Computed values

| crystal | case | theory | remark | O 1s binding energy shift in the initial-state approximation, relative to the O mean in the pristine film [eV] | initial-state contribution to the O 1s binding energy shift, referenced to the same atom with no defect present [eV] |
|---|---|---|---|---|---|
| InGaZnO4 (amorphous, low density, 5.24 g/cm³) | O atom (bonded to 1 In, 1 Ga and 1 Zn; 3.36 Å from the defect) at an O vacancy (charge +2; the missing O was bonded to 2 Ga and 2 Zn; nearest metals Zn at 1.8 Å, Zn at 2.5 Å, Ga at 2.5 Å, Ga at 2.6 Å and Zn at 3.5 Å) | r2SCAN meta-GGA | not checked against measurements; a learned potential made the glass; includes a lasting rearrangement of the glass; without the cell's charged background, about 0.2 eV higher per unit of positive charge; with the core hole its sign may differ | -0.07 | 0.27 |
| non-crystalline In-Zn oxide of metal composition In:Zn = 1:3 | O atom (bonded to 1 In and 3 Zn; 2.47 Å from the defect) at interstitial H (charge -1; as H on metal; nearest metals Zn at 1.6 Å, Zn at 1.8 Å, Zn at 1.8 Å, Zn at 2.5 Å and Zn at 3.3 Å) | r2SCAN meta-GGA | not checked against measurements; a learned potential made the glass; usually not the lowest form at this charge; without the cell's charged background, about 0.2 eV higher per unit of positive charge; with the core hole its sign may differ | -0.14 | -0.19 |